{"formula": "Hg2MgS3", "sg": "No. 8", "case": "Imm2-type ordering", "xc": "HSE06", "energy relative to the Cc order [meV/atom]": -0.111}